Formula & Space group & Theory & Result \\
\hline
Zn$_2$SiO$_4$ & Pmn2$_1$ & DFT (r2SCAN) & maximum electromechanical coupling coefficient k_t² 5.9 %; d$_{33}$,max 7.6 pC/N; piezoelectric coefficient e$_{33}$ along the direction of its maximum 0.73 C/m2; largest thin-film transverse piezoelectric coefficient e31,f 0.69 C/m2; maximum longitudinal piezoelectric voltage coefficient 121.1 mV m/N; maximum energy harvesting figure of merit e$_{31}$,f²/ε 8.1 GPa \\
ordered Na$_{2.75}$Li$_{0.25}$AlF$_6$ & R-3 & a symmetry test for piezoelectricity & maximum electromechanical coupling coefficient k_t² 0.0 %; d$_{33}$,max 0.0 pC/N; magnitude of the longitudinal piezoelectric coefficient d$_{33}$ along c 0.0 pC/N; piezoelectric coefficient e$_{33}$ along the direction of its maximum 0.00 C/m2; largest thin-film transverse piezoelectric coefficient e31,f 0.00 C/m2; maximum longitudinal piezoelectric voltage coefficient 0.0 mV m/N \\
MgNiP2O7 & C2 & r2SCAN+U, with HSE06's ε∞ & maximum electromechanical coupling coefficient k_t² 0.3 %; maximum longitudinal piezoelectric voltage coefficient 33.4 mV m/N; maximum energy harvesting figure of merit e$_{31}$,f²/ε 2.9 GPa; max. thickness-shear k² 2.2 % \\
HBO2 & Cc & DFT (r2SCAN) & maximum electromechanical coupling coefficient k_t² 33.9 %; d$_{33}$,max 13.7 pC/N; piezoelectric coefficient e$_{33}$ along the direction of its maximum 2.62 C/m2; largest thin-film transverse piezoelectric coefficient e31,f 1.09 C/m2; maximum longitudinal piezoelectric voltage coefficient 145.7 mV m/N; maximum energy harvesting figure of merit e$_{31}$,f²/ε 21.3 GPa \\
radium titanium oxide (RaTiO$_3$) & R3m & DFT (r2SCAN) & maximum electromechanical coupling coefficient k_t² 45.2 %; piezoelectric coefficient e$_{33}$ along the direction of its maximum 3.87 C/m2; maximum longitudinal piezoelectric voltage coefficient 268.9 mV m/N; hydrostatic piezoelectric charge coefficient 19.6 pC/N; lowest eigenvalue of the piezoelectric strain tensor d$_{3jk}$ (field along polar axis 3) 4.5 pC/N; max. thickness-shear k² 96.7 % \\
magnesium tungsten nitride (Mg$_3$WN$_4$) & Pmn2$_1$ & DFT (r2SCAN) & maximum electromechanical coupling coefficient k_t² 10.9 %; d$_{33}$,max 14.3 pC/N; piezoelectric coefficient e$_{33}$ along the direction of its maximum 1.32 C/m2; largest thin-film transverse piezoelectric coefficient e31,f 1.26 C/m2; maximum longitudinal piezoelectric voltage coefficient 127.6 mV m/N; maximum energy harvesting figure of merit e$_{31}$,f²/ε 16.1 GPa \\
AlCrO$_2$(OH)$_2$ & Pm & r2SCAN+U, with HSE06's ε∞ & maximum electromechanical coupling coefficient k_t² 5.7 %; maximum longitudinal piezoelectric voltage coefficient 41.7 mV m/N; maximum energy harvesting figure of merit e$_{31}$,f²/ε 5.9 GPa; max. thickness-shear k² 2.9 % \\
Zn(OH)$_2$·H$_2$O & Cc & DFT (r2SCAN) & maximum electromechanical coupling coefficient k_t² 7.1 %; d$_{33}$,max 9.2 pC/N; piezoelectric coefficient e$_{33}$ along the direction of its maximum 0.50 C/m2; largest thin-film transverse piezoelectric coefficient e31,f 0.37 C/m2; maximum longitudinal piezoelectric voltage coefficient 175.6 mV m/N; maximum energy harvesting figure of merit e$_{31}$,f²/ε 2.7 GPa \\
SiO$_2$ & I-4 & DFT (r2SCAN) & maximum electromechanical coupling coefficient k_t² 0.3 %; d$_{33}$,max 1.9 pC/N; piezoelectric coefficient e$_{33}$ along the direction of its maximum 0.10 C/m2; largest thin-film transverse piezoelectric coefficient e31,f 0.10 C/m2; maximum longitudinal piezoelectric voltage coefficient 53.0 mV m/N; maximum energy harvesting figure of merit e$_{31}$,f²/ε 0.3 GPa \\
Al$_4$Si$_3$N$_8$ & P3m1 & DFT (r2SCAN) & maximum electromechanical coupling coefficient k_t² 4.1 %; d$_{33}$,max 3.4 pC/N; piezoelectric coefficient e$_{33}$ along the direction of its maximum 1.07 C/m2; largest thin-film transverse piezoelectric coefficient e31,f 0.65 C/m2; maximum longitudinal piezoelectric voltage coefficient 43.7 mV m/N; maximum energy harvesting figure of merit e$_{31}$,f²/ε 5.5 GPa \\
calcium magnesium tungsten nitride (CaMg$_2$WN$_4$) & Pmn2$_1$ & DFT (r2SCAN) & maximum electromechanical coupling coefficient k_t² 9.2 %; d$_{33}$,max 15.0 pC/N; piezoelectric coefficient e$_{33}$ along the direction of its maximum 1.18 C/m2; largest thin-film transverse piezoelectric coefficient e31,f 1.35 C/m2; maximum longitudinal piezoelectric voltage coefficient 127.7 mV m/N; maximum energy harvesting figure of merit e$_{31}$,f²/ε 17.6 GPa \\
ordered MgTe$_{0.75}$S$_{0.25}$ & P3m1 & r2SCAN+rVV10 & maximum electromechanical coupling coefficient k_t² 4.0 %; d$_{33}$,max 10.8 pC/N; piezoelectric coefficient e$_{33}$ along the direction of its maximum 0.44 C/m2; largest thin-film transverse piezoelectric coefficient e31,f 0.34 C/m2; maximum longitudinal piezoelectric voltage coefficient 144.1 mV m/N; maximum energy harvesting figure of merit e$_{31}$,f²/ε 1.6 GPa \\
TiSnF6 & R-3 & a symmetry test for piezoelectricity & maximum electromechanical coupling coefficient k_t² 0.0 %; d$_{33}$,max 0.0 pC/N; magnitude of the longitudinal piezoelectric coefficient d$_{33}$ along c 0.0 pC/N; piezoelectric coefficient e$_{33}$ along the direction of its maximum 0.00 C/m2; largest thin-film transverse piezoelectric coefficient e31,f 0.00 C/m2; maximum longitudinal piezoelectric voltage coefficient 0.0 mV m/N \\
BaZnO2 & P3121 & DFT (r2SCAN) & maximum electromechanical coupling coefficient k_t² 3.2 %; d$_{33}$,max 11.4 pC/N; piezoelectric coefficient e$_{33}$ along the direction of its maximum 0.73 C/m2; largest thin-film transverse piezoelectric coefficient e31,f 1.15 C/m2; maximum longitudinal piezoelectric voltage coefficient 85.2 mV m/N; maximum energy harvesting figure of merit e$_{31}$,f²/ε 10.9 GPa \\
Ba$_2$NbSbO$_6$ & R3 & DFT (r2SCAN) & maximum electromechanical coupling coefficient k_t² 51.0 %; d$_{33}$,max 64.0 pC/N; piezoelectric coefficient e$_{33}$ along the direction of its maximum 2.73 C/m2; largest thin-film transverse piezoelectric coefficient e31,f 1.29 C/m2; maximum longitudinal piezoelectric voltage coefficient 205.9 mV m/N; maximum energy harvesting figure of merit e$_{31}$,f²/ε 5.5 GPa \\
LiYMgWN$_4$ & Pc & DFT (r2SCAN) & maximum electromechanical coupling coefficient k_t² 37.8 %; piezoelectric coefficient e$_{33}$ along the direction of its maximum 2.26 C/m2; largest thin-film transverse piezoelectric coefficient e31,f 6.36 C/m2; maximum longitudinal piezoelectric voltage coefficient 413.2 mV m/N; maximum energy harvesting figure of merit e$_{31}$,f²/ε 90.7 GPa; max. thickness-shear k² 78.1 % \\
K$_2$NaPO$_4$ & Pnma & a symmetry test for piezoelectricity & maximum electromechanical coupling coefficient k_t² 0.0 %; d$_{33}$,max 0.0 pC/N; magnitude of the longitudinal piezoelectric coefficient d$_{33}$ along c 0.0 pC/N; piezoelectric coefficient e$_{33}$ along the direction of its maximum 0.00 C/m2; largest thin-film transverse piezoelectric coefficient e31,f 0.00 C/m2; maximum longitudinal piezoelectric voltage coefficient 0.0 mV m/N \\
barium hafnium titanium oxide (Ba$_3$HfTi$_2$O$_9$) & P-3m1 & a symmetry test for piezoelectricity & maximum electromechanical coupling coefficient k_t² 0.0 %; d$_{33}$,max 0.0 pC/N; magnitude of the longitudinal piezoelectric coefficient d$_{33}$ along c 0.0 pC/N; piezoelectric coefficient e$_{33}$ along the direction of its maximum 0.00 C/m2; largest thin-film transverse piezoelectric coefficient e31,f 0.00 C/m2; maximum longitudinal piezoelectric voltage coefficient 0.0 mV m/N \\
MgSiN2 & Pmc21 & DFT (r2SCAN) & maximum electromechanical coupling coefficient k_t² 6.6 %; d$_{33}$,max 5.8 pC/N; piezoelectric coefficient e$_{33}$ along the direction of its maximum 1.40 C/m2; largest thin-film transverse piezoelectric coefficient e31,f 1.32 C/m2; maximum longitudinal piezoelectric voltage coefficient 62.9 mV m/N; maximum energy harvesting figure of merit e$_{31}$,f²/ε 20.3 GPa \\
MgTeS$_3$ & R3c & r2SCAN+rVV10 & maximum electromechanical coupling coefficient k_t² 26.6 %; d$_{33}$,max 50.3 pC/N; piezoelectric coefficient e$_{33}$ along the direction of its maximum 2.33 C/m2; largest thin-film transverse piezoelectric coefficient e31,f 1.17 C/m2; maximum longitudinal piezoelectric voltage coefficient 143.8 mV m/N; maximum energy harvesting figure of merit e$_{31}$,f²/ε 4.2 GPa \\
K$_3$TaSeS$_3$ & R3m & r2SCAN+rVV10 & maximum electromechanical coupling coefficient k_t² 10.9 %; d$_{33}$,max 52.7 pC/N; piezoelectric coefficient e$_{33}$ along the direction of its maximum 0.48 C/m2; largest thin-film transverse piezoelectric coefficient e31,f 0.80 C/m2; maximum longitudinal piezoelectric voltage coefficient 458.6 mV m/N; maximum energy harvesting figure of merit e$_{31}$,f²/ε 7.4 GPa \\
LiCaCuGeS$_4$ & Pc & DFT (r2SCAN) & maximum electromechanical coupling coefficient k_t² 9.9 %; d$_{33}$,max 24.9 pC/N; piezoelectric coefficient e$_{33}$ along the direction of its maximum 0.84 C/m2; largest thin-film transverse piezoelectric coefficient e31,f 1.11 C/m2; maximum longitudinal piezoelectric voltage coefficient 203.2 mV m/N; maximum energy harvesting figure of merit e$_{31}$,f²/ε 12.0 GPa \\
NaIO$_3$ & R3c & DFT (r2SCAN) & maximum electromechanical coupling coefficient k_t² 24.3 %; d$_{33}$,max 24.3 pC/N; piezoelectric coefficient e$_{33}$ along the direction of its maximum 1.02 C/m2; largest thin-film transverse piezoelectric coefficient e31,f 0.31 C/m2; maximum longitudinal piezoelectric voltage coefficient 275.5 mV m/N; maximum energy harvesting figure of merit e$_{31}$,f²/ε 1.3 GPa \\